First-principles data

At the r²SCAN level, B on Ga's site next to Ca on Ga's site in wurtzite GaN in P63mc (in its lowest form at each charge) (remark: not checked against measurements) shows a minimum principal component of the elastic dipole tensor for q = 0 (positive = expansive) of 0.9 eV, an intermediate principal elastic dipole component, charge 0 (sign convention: positive = expansive) of 1.6 eV and a largest principal value of the elastic dipole tensor in charge state 0 (positive for lattice expansion) of 14.7 eV.